crystal	system	functional	remark	result
a-InGaZnO4 at a low density of 5.24 g/cm³	Ga atom (bonded to 4 O; 2.70 Å from the defect) at an O vacancy holding two H (charge 0; as two H on metals; the missing O was bonded to 2 Ga and 2 Zn; nearest metals Ga at 1.8 Å, Zn at 2.1 Å, Ga at 2.7 Å, Zn at 2.7 Å and Zn at 3.6 Å)	LAK on r2SCAN geometries	such values missed their lab check; a learned potential made the glass; includes a lasting rearrangement of the glass	quadrupole coupling C_Q of ⁷¹Ga -14.6 MHz
amorphous In-Ga-Zn-O (In:Ga:Zn = 2:1:1)	Ga atom (neighbours O at 1.77, 1.86, 1.87 and 1.88 Å; nearest metal In at 2.76 Å; 2.41 Å from the defect) at an O vacancy (charge +2; the missing O was bonded to 2 In and 1 Ga; nearest metals In at 2.3 Å, Ga at 2.4 Å, In at 2.4 Å, In at 2.7 Å and Ga at 3.5 Å)	HSE06 on r2SCAN geometries	such values missed their lab check; a learned potential made the glass; includes a lasting rearrangement of the glass	quadrupole coupling C_Q of ⁷¹Ga -18.2 MHz; field-gradient asymmetry η 0.35
a-InGaO (In:Ga = 1:5)	Ga atom (bonded to 5 O at 1.90 to 1.98 Å), defect-free quenched configuration #1	r2SCAN with semicore states	such values missed their lab check; a learned potential made the glass	quadrupole coupling C_Q of ⁷¹Ga 14.7 MHz
a-GaZnO (Ga:Zn = 2:1)	Ga atom (bonded to 4 O; 3.55 Å from the defect) (the lower in coupling of 2 such) at an O vacancy holding two H (charge +2; as one H on metal and a hydroxyl; the missing O was bonded to 3 Ga; nearest metals Ga at 1.6 Å, Ga at 2.0 Å, Ga at 2.3 Å, Zn at 3.1 Å and Ga at 3.2 Å)	HSE06 on r2SCAN geometries	such values missed their lab check; a learned potential made the glass	quadrupole coupling C_Q of ⁷¹Ga -21.5 MHz
amorphous In-Ga-Zn-O (In:Ga:Zn = 3:1:2)	Ga atom (neighbours O at 1.83, 1.84, 1.88 and 1.96 Å; nearest metal Zn at 2.91 Å; 2.88 Å from the defect) at interstitial H (charge +1; as a hydroxyl; nearest metals In at 2.6 Å, In at 2.7 Å, Ga at 2.9 Å, In at 3.0 Å and Ga at 3.1 Å)	LAK on r2SCAN geometries	such values missed their lab check; a learned potential made the glass; the sign means little, as η is near 1	quadrupole coupling C_Q of ⁷¹Ga -24.2 MHz; field-gradient asymmetry η 0.97
a-GaZnO (Ga:Zn = 1:2)	Ga atom (bonded to 4 O; 3.80 Å from the defect) (the higher in coupling of 2 such) at an O vacancy holding one H (charge -1; as H on metal; the missing O was bonded to 4 Zn; nearest metals Zn at 1.6 Å, Zn at 1.8 Å, Zn at 1.9 Å, Zn at 2.1 Å and Zn at 2.9 Å)	LAK on r2SCAN geometries	such values missed their lab check; a learned potential made the glass; it may ionize in a larger cell; metals trap two of the electrons, and in HSE06 such forms are almost never as stable as charge +1	quadrupole coupling C_Q of ⁷¹Ga 13.6 MHz
amorphous In-Ga-Zn oxide (In:Ga:Zn = 1:3:2)	Ga atom (bonded to 4 O; 2.77 Å from the defect) at interstitial H (charge +1; as a hydroxyl; nearest metals Ga at 2.5 Å, Zn at 2.6 Å, Zn at 2.6 Å, Zn at 2.7 Å and Zn at 2.7 Å)	LAK on r2SCAN geometries	such values missed their lab check; a learned potential made the glass	quadrupole coupling C_Q of ⁷¹Ga 10.9 MHz
amorphous In-Ga-Zn-O (In:Ga:Zn = 2:3:1)	Ga atom (bonded to 5 O; 4.00 Å from the defect) at an O vacancy (charge +2; the missing O was bonded to 1 In and 2 Ga; nearest metals Ga at 2.2 Å, In at 2.3 Å, Ga at 2.4 Å, Ga at 3.4 Å and Zn at 3.5 Å)	r²SCAN	such values missed their lab check; a learned potential made the glass	quadrupole coupling C_Q of ⁷¹Ga 24.5 MHz; field-gradient asymmetry η 0.40